Computed values

With WC, we obtain for trigonal In3 Ni1 Pd1 [P3m1, trigonal] (uniaxial [11-20] strain of -0.75%) a density of states within about 0.2 eV of the Fermi level of 0.305 states/eV per atom.

With DFT (PBE), we obtain for tetragonal Ge1 Mo1 Si1 [I4mm, tetragonal] (+3% biaxial strain parallel to (001), zero out-of-plane strain) (remark: doubtful) a density of states within about 0.2 eV of the Fermi level of 0.137 states/eV per atom.

Calculations on orthorhombic As2 Na3 Sc1 [Cmmm, orthorhombic] (P = 2 GPa) with DFT (PBEsol) yield a density of states within about 0.2 eV of the Fermi level of 0.325 states/eV per atom.

Calculations on tetragonal Ga6 La1 Pd1 [P4/mmm, tetragonal] with DFT (PBE) yield a density of states within about 0.2 eV of the Fermi level of 0.320 states/eV per atom.

Calculations on rock-salt InN with DFT (PBEsol) (remark: doubtful) yield a density of states within about 0.2 eV of the Fermi level of 0.015 states/eV per atom.

With PBE+D3(BJ), we obtain for trigonal Au1 B1 Se2 [P3m1, trigonal] (under biaxial strain of -1.5% in the (0001) plane) a density of states within about 0.2 eV of the Fermi level of 0.234 states/eV per atom, an energy relative to the unstrained cell of 6.122 meV/atom and a mean in-plane stress, positive in tension of -3.613 GPa.

With DFT-LDA, we obtain for orthorhombic Cd1 Ga1 [Pnma, orthorhombic] a density of states within about 0.2 eV of the Fermi level of 0.355 states/eV per atom.

Calculations on TiMoN2 [P-6m2] (-0.8% biaxial strain in the (0001) plane) with DFT (PBEsol) yield a density of states within about 0.2 eV of the Fermi level of 0.330 states/eV per atom, a mean Fermi velocity of 2.107 10⁵ m/s, an energy relative to the unstrained cell of 3.003 meV/atom and a mean in-plane stress, positive in tension of -6.177 GPa.